Simulation summary

| crystal | case | functional | remark | log10 of the equilibrium fractional coverage by the intact molecule, ignoring reactions (250 °C) |
|---|---|---|---|---|
| amorphous HfO₂ surface bearing 6.7 OH groups per nm² | H2O adsorbed on a full inhibitor layer of butyl(dimethylamino)dimethylsilane (bound by SiMe2(nBu)(NMe2) + H* → SiC6H15* + C2H7N; 2.5 per nm²), at a gas pressure of 10 Pa, in a 1.19 nm² simulation cell | transition-state theory on HSE06-D3(BJ)//r2SCAN+rVV10 | r2SCAN+rVV10 missed its lab check on layers' densities and losses; one patch of a glass that a learned potential made | -4.2 |